Computed values

Within r²SCAN, orthorhombic Au7CaGa2Sn2 [Cmmm, #65] is found to have a hyperbolic window width of 0.00 eV and an average interband ε₂ between 800 and 2500 nm of 65.

Within r²SCAN, orthorhombic IrMo5Ta6 [Immm, #71] is found to have a plasma frequency of 5.45 eV, an rms electron group velocity at EF of 6.18 ×10⁵ m/s, a ρ0 × λ of 10.8 ×10⁻¹⁶ Ω m², a min. plasma freq. of 5.22 eV, a largest principal value of ωp of 5.72 eV and a ρλ product along the best axis of 10.1 ×10⁻¹⁶ Ω m².

orthorhombic As4Ba2Rh5 [Fmmm, #69] was studied in r²SCAN, where its reflectance at 450 nm equals 44 %, its reflectance at 550 nm equals 45 %, its reflectance at 633 nm equals 46 % and its reflectance at 650 nm equals 46 %.

trigonal Bi2Mg2Ra [P-3m1, #164] was studied in r²SCAN+rVV10 shifted to the HSE06 gap, where its refractive index at 589 nm (E ⊥ c) equals 4.14 and its nc(589 nm) equals 4.54.